First-principles data

With DFT (r2SCAN), we obtain for the (11-1) surface of MoMnC (P21/c) a surface energy of 2.20 J m⁻².
With DFT (r2SCAN), we obtain for the (101) surface of LaGaTcO5 (Pbam) a surface energy of 1.50 J m⁻².
With DFT (r2SCAN), we obtain for the (0001) surface of Fe3As (P63/mmc) a surface energy of 1.34 J m⁻².
With r2SCAN+rVV10, we obtain for the (210) surface of CoTe2 (Pa-3) a surface energy of 0.75 J m⁻².